compound, space group, system, method, average DOS within approximately ±0.2 eV of the Fermi level [states/eV per atom], elastic strain energy [meV/atom], axial stress under uniaxial loading (tensile positive) [GPa]
HfZr2Ru3, P4/mmm, -3% uniaxial strain along [001], AM05, 0.303, 15.91, -10.32